We ran r2SCAN on Sc2CoGa (space group Fm-3m) (remark: not the ground state) and found that its computed band gap is 0.00 eV. We ran r2SCAN on WPt2 (space group Cmcm) and found that its computed band gap is 0.00 eV.